| compound | space group | functional | result |
|---|---|---|---|
| SrZn4Si3 | P4/mmm | r2SCAN | closest Si–Si contact distance 2.39 Å; closest Zn–Si contact distance 2.52 Å; closest Sr–Si contact distance 3.29 Å |
| MnRuPdAl | F-43m | r2SCAN | 400–700 nm absorption cross section per volume of a sphere in water in the small-particle limit 13 μm²/μm³; 700–1350 nm absorption cross section per volume of a sphere in water in the small-particle limit 5.5 μm²/μm³ |